Computed values

Crystal & Case & Theory & Remark & Result \\
\hline
initially bare Mo(100), then modified (added F: 2.5 per nm²) & recoil ejection of MoF from the surface, kick along the outward normal to the group MoF as a whole with ligands that it shared with its neighbours, which has 9 Mo-Mo and 1 F-Mo bonds to the surface and whose Mo lies 1.67 Å below the highest atom, 0.79 nm² cell at 0 K, one trajectory after a recoil of 7.908 eV & r²SCAN molecular dynamics & - & largest displacement of any substrate atom when the MoF fragment breaks free of the surface 0.44 angstrom \\
clean amorphous InGaZnO4 after replacing O with 2 Br at 0.9 nm⁻² & recoil ejection of ZnBr from the surface, 12.58 eV recoil along the outward surface normal applied to ZnBr as a unit, bridging ligands included, 2 Zn-O, 1 Zn-Br and 1 Br-Zn surface bonds, Zn 1.53 Å beneath the topmost atom, 1.16 nm² supercell, T = 0 K, single MD trajectory & r²SCAN molecular dynamics & a learned potential made the glass & largest displacement of any substrate atom when the ZnBr fragment breaks free of the surface 0.97 angstrom \\